r2SCAN gives Ba2AuAs (Fm-3m) a bulk modulus of 39 GPa.
PET-MAD-S 1.6 (machine-learned potential) gives WTa6 (C2/m) a bulk modulus of 148 GPa.
PBEsol gives MgAl2GeN4 (I-42m) a bulk modulus of 180 GPa.
r2SCAN predicts that Mn4IrPt3Sn4 (P-43m) has a bulk modulus of 116 GPa.
PET-OMat-S (machine-learned potential) gives BaCaCdSb2 (Cmc2_1) a bulk modulus of 33 GPa.
PBEsol gives NiCu4Al5 (P4/mmm) a bulk modulus of 140 GPa.
PET-MAD-S 1.6 (machine-learned potential) gives La6In2Al (P-62m) a bulk modulus of 43 GPa.
MACE-MPA-0 (machine-learned potential) predicts that Ca3Pt3Ni2PdGe6 (F222) has a bulk modulus of 87 GPa.